Benchmark for phosphophyllite (Zn2Fe(PO4)2·4H2O)

Density
- calculated, r2SCAN+U: 3.15 g/cm³
- expt.: 3.1 g/cm³ (phosphophyllite)